Computed values

* Zr3SnO8 in I-42m: DFT-r2SCAN nearest neighbours (Sn–O) 1.98 Å, nearest neighbours (Zr–O) 2.07 Å
* ordered Hg₀.₅Zn₀.₅Se₀.₅S₀.₅ in R3m: r2SCAN+rVV10 nearest neighbours (Zn–S) 2.31 Å, nearest neighbours (Zn–Se) 2.47 Å, nearest neighbours (Hg–S) 2.54 Å
* SrNi₂P₂ in I4/mmm: DFT-r2SCAN nearest neighbours (Ni–P) 2.23 Å, nearest neighbours (Sr–P) 3.22 Å
* ScNbO₄ (scandium orthoniobate) in C2/m: DFT-r2SCAN nearest neighbours (Nb–O) 1.81 Å, nearest neighbours (Sc–O) 2.02 Å
* GdCrO₄ (gadolinium chromate(V)) in I4₁22: r2SCAN+U nearest neighbours (Cr–O) 1.70 Å, nearest neighbours (Gd–O) 2.35 Å
* GaO in Imm2: DFT-r2SCAN nearest neighbours (Ga–O) 1.89 Å
* MgIn2O4 in Imma: DFT-r2SCAN nearest neighbours (In–O) 2.07 Å, nearest neighbours (Mg–O) 2.11 Å
* ZrSe₂S in P2₁/m: r2SCAN+rVV10 nearest neighbours (Se–Se) 2.34 Å, nearest neighbours (Zr–S) 2.60 Å
* Sr4Fe3MoO12 in P4/mmm: r2SCAN+U nearest neighbours (Fe–O) 1.89 Å, nearest neighbours (Mo–O) 1.90 Å, nearest neighbours (Sr–O) 2.70 Å
* B₂AsP in P4̄m2: DFT-r2SCAN nearest neighbours (B–P) 1.98 Å, nearest neighbours (B–As) 2.05 Å
* SrSc₂O₄ (strontium scandate) in Cmcm: DFT-r2SCAN nearest neighbours (Sc–O) 2.04 Å, nearest neighbours (Sr–O) 2.43 Å
* Mg4P6ON12 in I-43m: DFT-r2SCAN nearest neighbours (P–N) 1.63 Å, nearest neighbours (Mg–N) 2.08 Å, nearest neighbours (Mg–O) 2.08 Å
* SrCaN2 in C2/m: DFT-r2SCAN nearest neighbours (N–N) 1.24 Å, nearest neighbours (Ca–N) 2.41 Å, nearest neighbours (Sr–N) 2.61 Å
* Ca3Ni2Ga2 in Pbcm: DFT-r2SCAN nearest neighbours (Ni–Ga) 2.45 Å, nearest neighbours (Ca–Ni) 2.85 Å, nearest neighbours (Ca–Ga) 2.92 Å
* KGaP₄O₁₂ in C2/m: DFT-r2SCAN nearest neighbours (P–O) 1.47 Å, nearest neighbours (Ga–O) 1.93 Å, nearest neighbours (K–O) 2.75 Å
* Ca₃Ta₂O₈ in C2/c: DFT-r2SCAN nearest neighbours (Ta–O) 1.90 Å, nearest neighbours (Ca–O) 2.20 Å
* Sc₄TiN₅ in I4/mmm: DFT-r2SCAN nearest neighbours (Ti–N) 2.11 Å, nearest neighbours (Sc–N) 2.17 Å
* Sr3Ca5Te8 in R-3m: r2SCAN+rVV10 nearest neighbours (Ca–Te) 3.18 Å, nearest neighbours (Sr–Te) 3.29 Å
* K₂Na(NH₂)₃ in P4₂/m: DFT-r2SCAN nearest neighbours (N–H) 1.02 Å, nearest neighbours (Na–N) 2.34 Å, nearest neighbours (K–N) 2.87 Å
* YbAgS₂ in I4₁/amd: DFT-r2SCAN nearest neighbours (Ag–S) 2.68 Å, nearest neighbours (Yb–S) 2.68 Å
* CsCoCl₃ (cesium trichlorocobaltate(II)) in P6₃/mmc: r2SCAN+U+rVV10 nearest neighbours (Co–Cl) 2.46 Å, nearest neighbours (Cs–Cl) 3.58 Å
* Ba₂NdCu₂NbO₈ in P4/mmm: DFT-r2SCAN nearest neighbours (Nb–O) 1.96 Å, nearest neighbours (Cu–O) 1.99 Å, nearest neighbours (Nd–O) 2.50 Å, nearest neighbours (Ba–O) 2.83 Å
* In₂S₃ (diindium trisulfide) in Cm: r2SCAN+rVV10 nearest neighbours (In–S) 2.49 Å
* CaCr(PO4)2 in C2/m: r2SCAN+U nearest neighbours (P–O) 1.50 Å, nearest neighbours (Cr–O) 1.83 Å, nearest neighbours (Ca–O) 2.37 Å
* CoUO₄ in Imma: r2SCAN+U nearest neighbours (U–O) 1.95 Å, nearest neighbours (Co–O) 1.99 Å
* Ag₂CdGeTeSe₃ in Cm: r2SCAN+rVV10 nearest neighbours (Ge–Se) 2.37 Å, nearest neighbours (Ge–Te) 2.59 Å, nearest neighbours (Ag–Se) 2.60 Å, nearest neighbours (Cd–Se) 2.68 Å
* YAlTeO₆ in P3̄1c: DFT-r2SCAN nearest neighbours (Al–O) 1.91 Å, nearest neighbours (Te–O) 1.92 Å, nearest neighbours (Y–O) 2.30 Å
* Mg₈V₅O₁₆ in P1: r2SCAN+U nearest neighbours (V–O) 1.91 Å, nearest neighbours (Mg–O) 1.96 Å
* BaVTeO₆ in P3̄1c: DFT-r2SCAN nearest neighbours (V–O) 1.93 Å, nearest neighbours (Te–O) 1.94 Å, nearest neighbours (Ba–O) 2.72 Å
* AgRhS₂ in R3̄m: DFT-r2SCAN nearest neighbours (Ag–S) 2.37 Å, nearest neighbours (Rh–S) 2.37 Å
* C₁₄H₈Ag₂N₈ in P1̄: r2SCAN+rVV10 nearest neighbours (C–H) 1.08 Å, nearest neighbours (C–N) 1.17 Å, nearest neighbours (C–C) 1.38 Å, nearest neighbours (Ag–N) 2.11 Å
* β-silver orthovanadate: DFT-r2SCAN nearest neighbours (V–O) 1.72 Å, nearest neighbours (Ag–O) 2.31 Å